First-principles data

Crystal	Symmetry	Case	Method	Remark	Result	experiment
GaAlN2	R-3m	(11-20) surface, 5.8 Å film	PET-OMAD-S (machine-learned potential)	-	surface energy 2.35 J/m2	-
monoclinic LiYO2	-	neutral oxygen-site vacancy (4-fold site), 32-atom supercell, elemental reference states	MACE-MPA-0 (machine-learned potential)	-	defect formation energy 6.47 eV	-
Li4SrN2	I41/amd	(110) surface, 4.0 Å film	MACE-MPA-0 (machine-learned potential)	-	surface energy 1.29 J/m2	-
L10 CoPt	P4/mmm	(110) surface, 3.8 Å film	PBE	-	mean distance to the nearest neighbour 2.507 Å; distance between the film's outermost nuclei 1.885 Å; shortest distance between two atoms 2.471 Å	-
Cu2Cd3Sn3O8	C2	-	HSE06+D3(BJ)-ATM	-	calculated widest gap near the Fermi level 1.134 eV; calculated gap between filled and empty levels 1.134 eV	-
beta-Si3N4	P63/m	C substituting for N (site 1 of 2), 1 in 16	r2SCAN	doubtful: it includes the strain energy of another functional's geometry	substitution energy 3.56 eV	-
SiGe	P3m1, no. 156	carbon incorporated on the germanium sublattice (next to 3 Ge and 1 Si), 1 out of 27	PBE0	-	calculated widest gap near the Fermi level 1.874 eV; calculated gap between filled and empty levels 1.874 eV	Si0.5Ge0.5 (alloy, amorphous): optical gap = 1.43 eV (film, hydrogenated a-Si,Ge:H, about 50 at.% Ge, magnetron sputtered, Tauc plot)
GaTa4Se8	F-43m	-	MACE-MPA-0 (machine-learned potential)	-	energy of formation -0.78 eV/atom	-